Simulation summary

| Crystal | Symmetry | Theory | Compression modulus [GPa] |
|---|---|---|---|
| TaW₃Nb | Fmm2, No. 42 | GGA-PBEsol | 269 |